Calculated properties

Within HSE06, MgCdZn2S4 (I-42m) is found to have a computed E_gap of 3.21 eV. Within r²SCAN, Y4RhPd3 (Pmm2) is found to have a bulk modulus of 91 GPa. Bi2MgTiO6 (P1) was studied in r²SCAN, where its me* at 13° from b equals 0.38 m₀, its electron effective mass along a direction 20° from [100] equals 0.39 m₀ and its conduction-band effective mass at 20° from [11−1] equals 0.41 m₀. Sc5Co2Ni (I4/mcm) was studied in r²SCAN, where its Sc 3d projected DOS at the Fermi level (states/eV per Sc atom) equals 0.61, its Co 3d projected DOS at the Fermi level (states/eV per Co atom) equals 0.50 and its Ni 3d projected DOS at the Fermi level (states/eV per Ni atom) equals 0.19.